Computed values

Calculations on Ga-doped wurtzite Zn0.67Mg0.33O with Ga on 4.17% of cation sites and charge-compensating vacancies on 2.08% of cation sites (zero stress, one Zn29Mg16Ga2O48 special quasirandom structure (SQS), single-domain) with DFT-r2SCAN (remark: not checked against measurements) yield an e33 piezoelectric coefficient of 1.44 C/m2, an e31 piezoelectric coefficient of -0.64 C/m2, an e15 piezoelectric coefficient of -0.44 C/m2 and a piezoelectric stress constant e31,f of a clamped thin film of -1.42 C/m2.